First-principles data

Formula; Space group; Method; Remark; Calculated absorption edge offset above Eg [eV]; Threshold energy for direct absorption of 10 per micrometer [eV]; Absorption coefficient at 589 nm from direct transitions [per μm]; Photovoltaic efficiency limit of a 0.5 μm film from direct optical transitions [%]
Tl2Au2ThTe4; C2/m; r2SCAN+rVV10 shifted to the HSE06 gap; -; 0.37; 1.92; 16; 20.8
Rb2Pu2O5; P4/mmm; r2SCAN shifted to the HSE06 gap; -; 0.38; 3.21; 0.00; 7.6
CdGaON; Pca21; r2SCAN shifted to the HSE06 gap; -; 0.02; 2.73; 5.1; 28.7
monoclinic In4SnSe7; Pc; r2SCAN+rVV10 shifted to the HSE06 gap; -; 0.11; 2.93; 0.00; 15.7
PuMg2H7; P41212; r2SCAN shifted to the HSE06 gap; -; 0.00; 2.35; 0.00; 17.5
Rb2WF7; Pmn21; r2SCAN+U shifted to the HSE06 gap; -; 3.78; 6.23; 0.62; 1.1
monoclinic MnGa2MoO6; C2/c; r2SCAN+U shifted to the HSE06 gap; -; 0.08; 3.81; 2.1; 14.8
tetragonal KPrTe4; P4/nbm; r2SCAN+rVV10 shifted to the HSE06 gap; 4f levels left out; 1.07; 2.07; 15; 8.2